Simulation summary

Compound  Symmetry  Case  Theory  Remark  Result
initially bare cubic TaN(100), then modified (N replaced by O: 7.8 per nm²)  -  recoil ejection of O from the surface, kick along the outward normal to the O atom, which has 2 O-Ta bonds to the surface and is outermost, 0.77 nm² cell at 0 K  r²SCAN+rVV10 on r²SCAN geometries  not checked against measurements  frozen-atom removal energy (to take neutral O far away with every atom frozen) 8.80 eV
bare Ru(0001) surface  -  band of the rock of CH3 bonded to N (mixed with the antisymmetric N-C stretch of CH3 bonded to N; the 3rd highest in wavenumber of 4 such; one mode per cell) at the reacting site after the step Hf(NMe2)4 → Hf(NMe2)3* + NMe2*, 1.0 nm² cell  r²SCAN+rVV10  not checked against measurements; the product may have lower forms  infrared intensity (per cell, field normal to the surface) 0.0 km/mol
o-hafnium oxide  Pca2_1, #29  O_i-Zr_Hf associate, charge -1, spin 1/2, about C1 symmetry, nucleus: O with 3 Hf at 2.05 to 2.15 Å, 2.48 Å from the atom with the most spin  HSE  this charge is never the stable one; the electron may be partly the host's own  principal ¹⁷O hyperfine value (smallest in size) -0.87 MHz; principal ¹⁷O hyperfine value (middle in size) -0.99 MHz; principal ¹⁷O hyperfine value (largest in size) -16.6 MHz; core-polarization part of the isotropic ¹⁷O hyperfine coupling 4.19 MHz
a-InGaZnO (In:Ga:Zn = 10:1:1) with one O atom replaced by Cl  -  at an O site originally bonded to Ga at 1.86 Å, Ga at 1.87 Å, Zn at 1.97 Å, Fermi level at the conduction band minimum, against ½Cl2 and ½O2  HSE  a learned potential made the glass; not checked against measurements; one site in one model  formation energy (charge +1) 0.65 eV
alpha-Al2O3  R-3c  Ga on Al's site next to Zr on Al's site, charge 0, spin 1/2, about C1 symmetry, nucleus: Al with 6 O at 1.80 to 2.00 Å, 3.25 Å from the atom with the most spin  PBEsol on HSE06 geometries  this charge is never the stable one  quadrupole coupling eQVzz/h of ²⁷Al -4.28 MHz; net spin on the atom (in its Voronoi cell) 0.007 electrons
wurtzite ZnO  P63mc  Cu on Zn's site next to N on O's site, charge +3, spin 1/2, about Cs symmetry, nucleus: Zn with 3 O at 1.91 Å, 3.16 Å from the atom with the most spin, mean of 2 alike  PBEsol on HSE06 geometries  may be spin-contaminated  quadrupole coupling eQVzz/h of ⁶⁷Zn 52.2 MHz; net spin on the atom (in its Voronoi cell) 0.015 electrons
beta-gallium oxide  -  v_Ga-Ca_Ga associate, on the Ga site with 4 O neighbours at a mean 1.84 Å and the Ga site with 6 O neighbours at a mean 2.00 Å, net spin 1 μB at charge +1 and 2 μB at charge 0  HSE  the same atoms are lower as another defect; the spin is unsure; may be a broken-symmetry spin state; the host also self-traps holes; such barriers missed their lab check, and real ones can be far lower  classical capture barrier from the configuration-coordinate curves (hole capture at charge 0) 0.00 eV; Marcus capture barrier (hole capture at charge 0) 0.00 eV
zinc-blende cadmium telluride  -  Ni_Cd center  DD-RSH-CAM  -  distance from the Ni atom to its nearest neighbour, Te (charge 0) 2.70 Å; displacement of the Ni atom from the lattice site (charge 0) 0.07 Å
amorphous Ga-Zn oxide (Ga:Zn = 1:5)  -  O atom (bonded to 3 Ga; 2.82 Å from the defect) at an O vacancy holding one H (charge -1; as H on metal; the missing O was bonded to 2 Ga and 1 Zn; nearest metals Ga at 1.6 Å, Zn at 2.0 Å, Ga at 2.9 Å, Zn at 3.0 Å and Zn at 3.3 Å)  HSE06 on r²SCAN geometries  such values missed their lab check; a learned potential made the glass; metals trap two of the electrons, and in HSE06 such forms are almost never as stable as charge +1  quadrupole coupling C_Q of ¹⁷O 5.96 MHz
the gas-phase dissociation ZnMe(iBu) → ZnMe + iBu  -  -  CCSD(T)//ωB97X-D3(BJ)  not checked against measurements  bond dissociation energy at 0 K 3.15 eV
pristine Ta(110)  -  ordered monolayer of the phosphonic acid C18H39O3P (R-PO(OH)2 → RPO3* + H2, R = octadecyl), 3.72 molecules per nm², 2 per cell  optB88-vdW on rev-vdW-DF2 geometries  not checked against measurements; noisy by about 0.05 eV  work function of the uncoated surface 4.99 eV
Si(100)-(2×1), with one H on each dimer atom  -  reaction Si-H* + PCl3 → Si-PCl2* + HCl (ligand exchange on a hydrogen-ended surface), 1.18 nm² cell  HSE06-D3(BJ)//r²SCAN+rVV10 with a CCSD(T) cluster correction  not checked against measurements; a lower path may exist  activation barrier (from the adsorbed state) 2.31 eV; transition-state energy (relative to the separated reactants) 1.92 eV; reverse barrier (from the adsorbed products) 2.39 eV; overall barrier (largest rise from any state to a later one, desorption included) 2.31 eV